| Compound | Symmetry | Case | Theory | Remark | Result |
|---|---|---|---|---|---|
| β-Si₃N₄ | #176 | carbon interstitial, charge -1, spin 1/2, about Cs symmetry, nucleus: Si with 5 N at 1.76 to 1.94 Å, 1.9 Å from the atom with the most spin | HSE06 hybrid DFT | - | net spin on the atom (in its Voronoi cell) -0.007 electrons; net s spin on the atom (in its PAW sphere) -0.003 electrons; net p spin on the atom (in its PAW sphere) -0.007 electrons; net d spin on the atom (in its PAW sphere) -0.001 electrons |
| W_Ga point defect close to the interface of amorphous Al₂O₃ on amorphous InGaZnO₄ | - | within non-crystalline InGaZnO₄, 2.4 Å from interface no. 1 | r2SCAN meta-GGA | one site in one model; one charge is only metastable; the glass itself may hold the carrier; the same calculation in HSE06 missed its lab check | transition level above valence band of amorphous InGaZnO4 (+3/+2) 2.09 eV |
| hexagonal La2O3 | P-3m1 | As on La's site | HSE06 hybrid DFT | r2SCAN misplaces the host's 4f levels; the host's gap may be too narrow | transition level above valence band (+2/0) 2.42 eV; transition level below conduction band (+2/0) 2.86 eV |
| gaseous Ir(SiH2Cl)CpCl | - | - | ωB97X-D3(BJ) | - | dipole moment 5.95 D |
| InGaZnO₄ (amorphous) | - | O atom (bonded to 1 In, 1 Ga and 1 Zn; 2.73 Å from the defect) at interstitial H (charge -1; as a hydroxyl; nearest metals Zn at 2.3 Å, Ga at 2.3 Å, Ga at 2.5 Å, Ga at 2.6 Å and Zn at 2.9 Å) | HSE06 on r²SCAN geometries | such values missed their lab check; a learned potential made the glass; it may ionize in a larger cell; metals trap two of the electrons, and in HSE06 such forms are almost never as stable as charge +1 | quadrupole coupling C_Q of ¹⁷O -4.79 MHz |
| gas-phase reaction AsH2(tBu) + NH3 → AsH2(NH2) + isobutane | - | - | transition-state theory on ωB97M(2)//PBE0-D3(BJ) | not checked against measurements; the barrier from the reactants' complex may be much higher | log10 of the rate per molecule in s⁻¹ under 100 Pa of the co-reactant (200 °C) -27.8; log10 of the rate per molecule in s⁻¹ under 100 Pa of the co-reactant (300 °C) -22.5; log10 of the rate per molecule in s⁻¹ under 100 Pa of the co-reactant (400 °C) -18.7 |
| bare Ru(0001) | - | Cl atom (bonded to 3 Ru of the surface; one of 2 alike) of reacted WCl5 (split into Cl3W (on Ru) and 2 × Cl (on Ru)), coverage 0.99 per nm² | r²SCAN ΔSCF on r²SCAN+rVV10 geometries | not checked against measurements; other products may be lower | core-level Cl 2p3/2 binding-energy shift (relative to Cl bonded to H in gaseous HCl, after adding the adsorbate-free surface's work function) -3.57 eV; initial-state part of the Cl 2p3/2 shift (relative to Cl bonded to H in gaseous HCl, after adding the adsorbate-free surface's work function) 1.00 eV; final-state (screening) part of the Cl 2p3/2 shift (relative to Cl bonded to H in gaseous HCl, after adding the adsorbate-free surface's work function) -4.57 eV |
| surface reaction Al(CH₃)₃* + TiBr₄* → Al(CH₃)₃Br* + TiBr₃* on the Al-terminated γ-TiAl(110) surface | - | - | harmonic transition-state theory on optB88-vdW//rev-vdW-DF2 | the same calculation in rev-vdW-DF2 missed its lab check on barriers; the path may rise further; a much lower path may exist; only an estimate, as no saddle converged | log10 of the forward rate constant in s⁻¹ (200 °C, per site at unit coverages) -14.0; log10 of the forward rate constant in s⁻¹ (300 °C, per site at unit coverages) -9.4; log10 of the forward rate constant in s⁻¹ (400 °C, per site at unit coverages) -6.2; log10 of the backward rate constant in s⁻¹ (300 °C, per site at unit coverages) -7.1 |
| dissociative ionisation of gas-phase Si₂Cl₆ by electron impact, giving SiCl₃⁺, neutral SiCl₃ and 2 outgoing electrons | - | - | PBE0-D3(BJ)//ωB97X-D3(BJ) | not checked against measurements | thermochemical threshold energy at 0 K 11.13 eV |
| SiO₂ on (110) silicon (model 2) | - | O atom (bonded to 2 Si at 1.62 to 1.65 Å with an angle of 150°; 3.5 Å from the defect's centre; 0.1 Å into the amorphous SiO2 from the interface) at a Si dangling bond (backed by three Si, a centre of the Pb family) (charge 0; spin moment 1 μB; 1.2 Å into the Si from the interface) in a stack | HSE06 hybrid DFT | one small model of the interface | intrinsic-atomic-orbital (IAO) charge of O (ground state) -0.91 e |
| isolated Co⁰–Ba⁰ atom pair | - | energetically most favorable electronic state identified | scalar-relativistic r²SCAN | - | energy of the next electron configuration found above the lowest (2 Å apart) 0.11 eV; energy of the next electron configuration found above the lowest (2.2 Å apart) 0.91 eV |
| half-monolayer (2×1) phase of O in triply coordinated sites on Mo(110) | - | surface O atom (bonded to 3 Mo, and to Si of the adsorbate; 0.3 Å above the adsorbate-free surface's top heavy atom) beside reacted SiH3(NMe2) (split into C2H8NSi (on Mo and O) and H (on Mo)), adsorbed at a surface density of 0.89 × 10¹⁴ per cm² | r²SCAN on r²SCAN+rVV10 geometries | other products may be lower | Bader charge of O (ground state) -1.44 e; Bader charge of O (with the core hole, counting its charge) -0.92 e |
| bare Rh(111) | - | N atom (in C6H18HfN3; bonded to 2 C and Hf) of the adsorbed product of the step Hf(NMe2)4 → Hf(NMe2)3* + NMe2*, coverage 1.01 per nm² | RPBE ΔSCF on r²SCAN+rVV10 geometries | its lab check passed, but had no case like this; the product may have lower forms; the hole is probably overscreened in this small cell | core-level N 1s binding energy (from the Fermi level, calibrated to one measured line) 397.98 eV |
| the aqueous cleavage of the Hf-O bond of HfF3-OSi(OH)3 (a cluster model of a silicate of Hf) by F⁻ | - | 3 further explicit waters, etchant at 1 mol/L, a path on which the metal first binds the new group | PBE0-D3(BJ)/SMD//B3LYP-D4 | this method missed its lab check; no saddle was found, so a constrained structure stands in for it; includes the metal's uptake of water; the metal may hold too few waters; forms with a further bridge, which can be much lower, were left out | Gibbs energy of the third transition state relative to the separated reactants (Hf-O breaks, 25 °C) -57.8 kJ/mol |
| otherwise H-covered 4H-SiC(0001) with bilayer steps | - | reaction SiHCl3(g) → SiHCl2* + Cl* (dissociative adsorption) at two neighbouring atoms of a step's edge (bare C and bare C), 2.62 nm² cell | rev-vdW-DF2//r²SCAN+rVV10 | not checked against measurements | reaction energy (from the separated reactants to the product) -1.63 eV |
| oxygen-deficient Be-doped rutile TiO₂ (1 Ti-site Be and 1 O vacancy in 16 f.u.) | - | lowest-energy configuration found, relaxed to zero stress, space group P1, parent rutile axes with a ≤ b | DFT (PBEsol) | not checked against measurements; the rutile cell is partly reconstructed; the rutile cell can't hold a distortion that may lower it; undoped rutile TiO2 comes out much too soft; includes local shifts around the defects | mean polar displacement of Ti along a 0.004 Å; mean polar displacement of Ti along b 0.010 Å; mean polar displacement of Ti along c 0.052 Å |
| gaseous GaH2(NH3)⁻ | - | in loosely held pieces, anion of: amminedihydridogallium | ωB97M-V//ωB97X-D3(BJ) | - | ground-state spin multiplicity 1 |
| one Ti atom replacing one Si atom 3.2 Å under the Si-terminated (110) face of Mo₃Si | - | - | RPBE on rescaled rev-vdW-DF2 geometries | the same calculation in rev-vdW-DF2 missed its lab check on pure metals | substitution energy (Ti taken from solid Ti, Si returned to solid Si) 1.05 eV |
| α-cristobalite SiO₂(101) surface with 4.9 Si-CH₃ groups per nm² | - | Sn atom (in C4H12N2Sn, which has no bond to the surface; bonded to 2 N) of reacted Sn(NMe2)4 (split into C7H21N3Sn (with CH3 from the slab, with no bond to the surface) and C2H6N (on Si)), adsorbed at a surface density of 0.61 × 10¹⁴ per cm² | HSE06 ΔSCF on r²SCAN+rVV10 geometries | not checked against measurements; other products may be lower | core-level Sn 3d5/2 binding-energy shift (relative to Sn bonded to 4 N in gaseous Sn(NMe2)4) -1.32 eV |
| wurtzite ZnO | P63mc | interstitial O, charge +1, spin 1/2, about C1 symmetry, nucleus: O with 4 Zn at 1.92 to 1.99 Å, 2.82 Å from the atom with the most spin, mean of 2 alike | r²SCAN on HSE06 geometries | in a test radical the isotropic part was over 25% off the all-electron value | isotropic ¹⁷O hyperfine coupling a -8.35 MHz; axial ¹⁷O hyperfine coupling b (A∥ = a + 2b) -5.78 MHz |
| perovskite SrTiO3 | - | (110) film at +3% biaxial strain, space group Cc, pseudocubic axes a ≤ b | r²SCAN+rVV10 | not checked against measurements | lattice constant a 3.927 Å; lattice constant b 3.927 Å; lattice constant c 4.014 Å; volume per formula unit 61.84 Å³; mean bond angle at the anions that join octahedra 170.1 degrees; largest deviation of a cell angle from 90° 2.6 degrees |
| bare W(110) | - | reaction SiH(NMe2)3 → SiH(NMe2)2* + NMe2* (SiH(NMe2)3 = tris(dimethylamino)silane), 1.13 nm² cell | r²SCAN+rVV10 | - | Si-N distance at the transition state (a bond that the reaction breaks) 2.25 Å; lower bound on the transition state's imaginary frequency 240 cm-1 |
| decomposition of chemisorbed or physisorbed AlH₂ to surface-bound AlH and H on Al/Co-terminated CoAl(110) | - | - | rev-vdW-DF2 | this method missed its lab check | activation barrier from the adsorbed reactant 0.03 eV |
| Os₂Al₃ | #139 | vacancy on the aluminum sublattice, Wyckoff multiplicity 2, site symmetry 4/mmm | RPBE + dilute-defect thermodynamics with r²SCAN vibrations | the same calculation in r2SCAN missed its lab check on diffusion in compounds; uses lower magnetic states in which it wasn't relaxed | log10 of the equilibrium concentration per lattice site at 400 °C (stoichiometric crystal) -25.6; log10 of the equilibrium concentration per lattice site at 400 °C (0.2 at.% excess Al) -28.7; log10 of the equilibrium concentration per lattice site at 400 °C (0.2 at.% excess Os) -22.4 |
| gas-phase reaction BPhCl2 → BCl2 + Ph | - | - | ωB97M-V//PBE0-D3(BJ) | not checked against measurements | bond dissociation enthalpy at 298 K 506.7 kJ/mol; Gibbs energy of reaction at 298 K and 1 bar 450 kJ/mol; Gibbs energy of reaction at 500 K and 1 bar 411 kJ/mol; Gibbs energy of reaction at 700 K and 1 bar 372 kJ/mol |
| NiAl (CsCl structure) Σ3 (112)[11̄0] STGB containing Co substituted for Ni | - | 4.98 solutes per nm² of boundary | LDA + Landauer transport | the same calculation in r2SCAN missed its lab check on pure metals' clean boundaries; the solute hardly binds there; the solute's site lies off the boundary plane; what a magnetic solute adds depends strongly on the functional; the functionals differ on the solute's moment; may not be converged; its magnetic state is unsure | specific resistance added to the clean boundary's 0.181 fΩ m²; specific resistance 0.454 fΩ m²; mean electron reflection probability 32.3 %; Landauer conductance per area 0.7117 ×10¹⁵ S/m² |
| amorphous phase of In-Ga-Zn-O with 1:2:1 cation stoichiometry | - | Zn atom (bonded to 4 O; 3.49 Å from the defect) at an O vacancy holding two H (charge 0; as two H on metals; the missing O was bonded to 1 In, 2 Ga and 1 Zn; nearest metals Ga at 1.8 Å, Ga at 2.1 Å, In at 2.1 Å, Zn at 2.6 Å and Zn at 3.6 Å) | r2SCAN meta-GGA | not checked against measurements; a learned potential made the glass; with the core hole its sign may differ | initial-state Zn 1s binding-energy shift (relative to its element's mean in the defect-free film) 0.37 eV; initial-state Zn 1s binding-energy shift (relative to the same atom without the defect) 0.05 eV |
| β-Ga₂O₃ | #12 | hydrogen substitutional on oxygen, 3-fold O site (bonded to 2 tetrahedral Ga), q = +1, without phonon–carrier scattering, defect density 1e20 cm⁻³ | HSE06 (partly with r²SCAN force constants) + T-matrix and Boltzmann transport | the same calculation in r2SCAN missed its lab check on dopants that give free carriers; the defect's scattering is probably a little low; the longest shear waves are probably too slow | mean phonon-defect scattering rate from the force-constant change alone (1 THz) 0.18 ns⁻¹ |
| F atom elimination from RhF(OH) upon gas-phase electron capture to leave the Rh(OH)⁻ anion | - | - | r²SCAN-D4//ωB97X-D3(BJ) | not checked against measurements; a ground state's spin is unsure | thermochemical threshold energy at 0 K 3.42 eV |
| ScF3(100) at its fivefold site | - | ligand transfer F* + AlCl(CH3)2 → CH3* + AlFCl(CH3), which hands CH3 to a top Sc atom (originally bonded to 5 F), 1.62 nm² cell | r²SCAN+rVV10 | - | C-Sc distance at the transition state (a bond that the reaction forms) 2.24 Å; Al-F distance at the transition state (a bond that the reaction forms) 1.82 Å; Al-C distance at the transition state (a bond that the reaction breaks) 2.71 Å; F-Sc distance at the transition state (a bond that the reaction breaks) 2.11 Å; lower bound on the transition state's imaginary frequency 158 cm-1 |
| bilayer of α-In2Se3 (fourfold side up) on α-In2Se3 (fourfold side down) midway between AbBcA BaCcB and AbBcA CbAaC stacking | - | out-of-plane pressure of 1 GPa, stacking labeled bottom to top, anions in uppercase | optB86b-vdW | not checked against measurements; a layer's own planes slip at some shifts, so it may keep its form only by symmetry; sensitive to the choice of valence shells | energy (enthalpy) relative to AbBcA BaCcB stacking 36.29 meV per unit cell; interlayer spacing between the facing atomic planes 2.888 Å |
| H-containing amorphous SiOCN (11 at.% H, simulated as Si₄₀O₄₀N₁₈C₁₀H₁₄) | - | one NO molecule, at one cell's bottleneck, in a ring of 8 Si, 1 C, 2 N and 5 O atoms, centred 2.2 Å from the nearest atom of the undisturbed glass, closest contact O to H 2.24 Å | rev-vdW-DF2 on r²SCAN+rVV10 geometries | not checked against measurements; the glass is a bond-switching model; the search can miss sites where the gas takes an electron or reacts; the top is approximate, as no saddle converged | barrier to permeation (highest point of the easiest path through the glass, relative to the free gas) 0.12 eV; barrier to diffusion (highest point of the easiest path through the glass, relative to the lowest site) 0.43 eV |